First-principles data

gas-phase dissociative ionization e⁻ + SiMeCl → SiMe + Cl⁺ + 2 e⁻
functional: ωB97M-V//ωB97X-D3(BJ)
remark: not checked against measurements
thermochemical reaction threshold ΔE(0 K): 17.62 eV

gas-phase dissociative electron attachment e⁻ + Ta(iPr)Cl4 → TaCl4⁻ + iPr
functional: PBE0-D3(BJ)//ωB97X-D3(BJ)
remark: not checked against measurements; a ground state's spin is unsure
thermochemical reaction threshold ΔE(0 K): 0.23 eV

the gas-phase dissociative ionization e⁻ + GaMe(iBu) → GaMe⁺ + iBu + 2 e⁻
functional: ωB97M-V//ωB97X-D3(BJ)
remark: not checked against measurements
thermochemical reaction threshold ΔE(0 K): 9.05 eV

reaction SbF$_{4}$(g) + e⁻ → SbF$_{3}$(g) + F⁻(g)
functional: ωB97M-V//ωB97X-D3(BJ)
remark: not checked against measurements
thermochemical reaction threshold ΔE(0 K): -1.70 eV

gas-phase dissociative ionization e⁻ + As(vinyl)3 → As(vinyl)2 + C2H3⁺ + 2 e⁻
functional: B2GP-PLYP-D3(BJ)//ωB97X-D3(BJ)
remark: not checked against measurements
thermochemical reaction threshold ΔE(0 K): 11.48 eV

gas-phase dissociative ionization e⁻ + MgH(OiPr) → Mg(OiPr) + H⁺ + 2 e⁻
functional: ωB97M-V//ωB97X-D3(BJ)
remark: not checked against measurements
thermochemical reaction threshold ΔE(0 K): 16.53 eV

the gas-phase dissociative electron attachment e⁻ + SnH2Br2 → SnH2Br + Br⁻
functional: r²SCAN-D4//ωB97X-D3(BJ)
remark: not checked against measurements
thermochemical reaction threshold ΔE(0 K): -0.04 eV

the gas-phase dissociative ionization e⁻ + AsN → As⁺ + N + 2 e⁻, parent molecule: arsenic mononitride
functional: ωB97M-V//ωB97X-D3(BJ)
remark: an atom's spin-orbit lowering may be too small
thermochemical reaction threshold ΔE(0 K): 14.27 eV

electron-impact ion-pair formation from gas-phase TaHCl giving TaH⁺ and Cl⁻
functional: PBE0-D3(BJ)//ωB97X-D3(BJ)
remark: not checked against measurements; a ground state's spin is unsure
thermochemical reaction threshold ΔE(0 K): 8.60 eV

electron-impact ion-pair formation from gas-phase CHBr giving CBr⁺ and H⁻
functional: PBE0-D3(BJ)//ωB97X-D3(BJ)
remark: not checked against measurements; a ground state's spin is unsure
thermochemical reaction threshold ΔE(0 K): 11.62 eV

gas-phase dissociative ionization e⁻ + Ti(NMe2)2(OH) → Ti(NMe2)2⁺ + OH + 2 e⁻
functional: PBE0-D3(BJ)//ωB97X-D3(BJ)
remark: not checked against measurements
thermochemical reaction threshold ΔE(0 K): 10.83 eV

the gas-phase dissociative ionization e⁻ + ZrF4(py) → ZrF3(py) + F⁺ + 2 e⁻, py: pyridine
functional: PBE0-D3(BJ)//ωB97X-D3(BJ)
remark: not checked against measurements
thermochemical reaction threshold ΔE(0 K): 23.69 eV

gas-phase dissociative electron attachment e⁻ + ZnEt(SMe) → ZnEt + SMe⁻
functional: B2GP-PLYP-D3(BJ)//ωB97X-D3(BJ)
remark: not checked against measurements
thermochemical reaction threshold ΔE(0 K): 1.56 eV

electron-impact ion-pair formation from gas-phase ScI$_{2}$ giving ScI⁺ and I⁻
functional: PBE0-D3(BJ)//ωB97X-D3(BJ)
remark: not checked against measurements
thermochemical reaction threshold ΔE(0 K): 7.09 eV

gas-phase dissociative ionization e⁻ + SbCl2(OMe) → SbCl2⁺ + OCH3 + 2 e⁻
functional: r²SCAN-D4//ωB97X-D3(BJ)
remark: not checked against measurements
thermochemical reaction threshold ΔE(0 K): 11.26 eV

gas-phase dissociative electron attachment e⁻ + WO2(OH)(OtBu) → WO2(OH)⁻ + OtBu
functional: r²SCAN-D4//ωB97X-D3(BJ)
remark: not checked against measurements
thermochemical reaction threshold ΔE(0 K): 2.85 eV

gas-phase EI fragmentation pathway SnOBr + e⁻ → SnBr + O⁺ + 2e⁻
functional: PBE0-D3(BJ)//ωB97X-D3(BJ)
remark: not checked against measurements
thermochemical reaction threshold ΔE(0 K): 17.16 eV

gas-phase dissociative electron attachment e⁻ + SiH3(NEt2) → SiH2(NEt2) + H⁻
functional: r²SCAN-D4//ωB97X-D3(BJ)
remark: not checked against measurements
thermochemical reaction threshold ΔE(0 K): 2.88 eV

gas-phase dissociative ionization e⁻ + SnMe3(SiCl3) → SnMe3 + SiCl3⁺ + 2 e⁻
functional: B2GP-PLYP-D3(BJ)//ωB97X-D3(BJ)
remark: not checked against measurements
thermochemical reaction threshold ΔE(0 K): 10.91 eV

the gas-phase dissociative ionization e⁻ + n-C3F7OCF=CF2 → CF3CFCF2OCFCF2 + F⁺ + 2 e⁻, parent molecule: perfluoro(propyl vinyl ether)
functional: B2GP-PLYP-D3(BJ)//ωB97X-D3(BJ)
remark: this method's mean absolute error is over its lab check's limit
thermochemical reaction threshold ΔE(0 K): 22.25 eV

gas-phase dissociative electron attachment e⁻ + GaCl2(SMe) → GaCl(SMe) + Cl⁻
functional: ωB97M-V//ωB97X-D3(BJ)
remark: not checked against measurements
thermochemical reaction threshold ΔE(0 K): 0.64 eV

e + ZrF$_{4}$(CO) → CO + ZrF$_{4}$+ + 2e (dissociative ionization, gas phase)
functional: ωB97M-V//ωB97X-D3(BJ)
remark: not checked against measurements
thermochemical reaction threshold ΔE(0 K): 14.08 eV

gas-phase dissociative electron attachment e⁻ + SiHEt3 → SiEt3⁻ + H
functional: ωB97M-V//ωB97X-D3(BJ)
remark: not checked against measurements
thermochemical reaction threshold ΔE(0 K): 2.99 eV

the gas-phase ion-pair formation e⁻ + IrF6 → IrF5⁺ + F⁻ + e⁻
functional: r²SCAN-D4//ωB97X-D3(BJ)
remark: not checked against measurements
thermochemical reaction threshold ΔE(0 K): 11.86 eV

gas-phase dissociative ionization e⁻ + InMe2(NH2) → InMe2 + NH2⁺ + 2 e⁻
functional: ωB97M-V//ωB97X-D3(BJ)
remark: not checked against measurements
thermochemical reaction threshold ΔE(0 K): 14.41 eV

gas-phase dissociative ionization e⁻ + BuPO3H2 → nBu⁺ (rearranged) + PO(OH)2 + 2 e⁻, parent molecule: butylphosphonic acid
functional: CCSD(T)//ωB97X-D3(BJ)
remark: not checked against measurements
thermochemical reaction threshold ΔE(0 K): 11.09 eV

gas-phase dissociative ionization e⁻ + HfF4(PMe3) → HfF3(PMe3) + F⁺ + 2 e⁻
functional: r²SCAN-D4//ωB97X-D3(BJ)
remark: not checked against measurements
thermochemical reaction threshold ΔE(0 K): 24.44 eV

the gas-phase ion-pair formation e⁻ + Al(vinyl) → Al⁺ + C2H3⁻ + e⁻
functional: PBE0-D3(BJ)//ωB97X-D3(BJ)
remark: not checked against measurements
thermochemical reaction threshold ΔE(0 K): 8.85 eV

the gas-phase dissociative electron attachment e⁻ + Te(iPr)Cl → Te(iPr) + Cl⁻
functional: ωB97M-V//ωB97X-D3(BJ)
remark: not checked against measurements; a structure keeps a stray imaginary mode
thermochemical reaction threshold ΔE(0 K): -0.91 eV

the gas-phase dissociative ionization e⁻ + Nb(SH)5 → Nb(SH)4 + SH⁺ + 2 e⁻
functional: B2GP-PLYP-D3(BJ)//ωB97X-D3(BJ)
remark: not checked against measurements
thermochemical reaction threshold ΔE(0 K): 12.50 eV

the gas-phase ion-pair formation e⁻ + SiHFClI → SiHClI⁺ + F⁻ + e⁻
functional: PBE0-D3(BJ)//ωB97X-D3(BJ)
remark: not checked against measurements
thermochemical reaction threshold ΔE(0 K): 10.63 eV

gas-phase dissociative ionization e⁻ + AlCl(SMe) → Al(SMe) + Cl⁺ + 2 e⁻
functional: ωB97M-V//ωB97X-D3(BJ)
remark: not checked against measurements
thermochemical reaction threshold ΔE(0 K): 16.19 eV